With r2SCAN+rVV10//rev-vdW-DF2, we obtain for atomic O adsorbed on Ru(10-15) precovered with 1.2 chd per nm² (1.69 nm² cell, chd: 1,3-cyclohexadiene) (remark: the same calculation in rev-vdW-DF2 missed its lab check on clean surfaces; the clean surface's cell may differ in width) a change in adsorption energy from the clean surface (positive if weaker) of -0.05 eV.